Computed values

compound & symmetry & case & functional & remark & result \\
\hline
tetragonal K$_{2}$SeI$_{4}$ & I4/mmm, #139 & - & RPA@r²SCAN & - & formation energy -1.08 eV per atom \\
cubic ZnMoTiHf & F$\bar{4}$3m, #216 & - & PET-OMat-S (machine-learned potential) & - & volume 17.1 Å³ per atom \\
Te4Sb3AsBr4 & Cm & on the lattice of Te4Sb3AsI4 & HSE06+D3(BJ) & - & computed band gap 1.16 eV \\
monoclinic GaAl$_{2}$InN$_{2}$Sb$_{2}$ & Pm, #6 & - & PET-OMAD-S (machine-learned potential) & without LO-TO splitting & highest zone-center phonon frequency 719 cm⁻¹ \\